Simulation summary

Within the study of a defect (r²SCAN+rVV10, against HSE06's band edges), P(S) in hexagonal MoS2 (P63/mmc) is found to have an E_f(defect) at EF = (EV + EC)/2 for the most favorable chemical potentials of 0.65 eV.

Within r²SCAN+D4, orthorhombic GeSe is found to have an E_exf of 26.8 meV/Å², a single-layer E_vac − E_VBM (E_vac − EF for a metal) of 5.029 eV, an areal magnetization of an isolated monolayer of 0 μB per nm², a calculated minimum vertical gap of the isolated monolayer minus its band gap of 0.26 eV and a calculated Eg(monolayer) − Eg(bulk) of 0.61 eV.

The (10-10) surface of trigonal Zn4MgTe5 (P3m1) was studied in r²SCAN+rVV10, where its semilocal EA equals 3.63 eV and its ionisation energy I at the semilocal level equals 5.46 eV.

Within r2SCAN, monoclinic Cu3O2F2 (P21/c) is found to have a calculated Eg (direct) of 1.17 eV.